Crystal & System & Method & Remark & net growth per cycle (GPC) of Cu at 100 °C [atoms/nm²] \\
\hline
thermal ALD of Cu on Cu(111) from [CuCl]3, then SiH(CH3)3 & doses: 10 Pa for 2 s then 100 Pa for 10 s, with 5 s purges & a mean-field microkinetic model on r²SCAN+rVV10//rev-vdW-DF2 (worse than guessing on published processes) & this model missed its lab check; growth may be false or begin too cold, as the functionals may put it too far downhill; no growth of Cu & 0.085 \\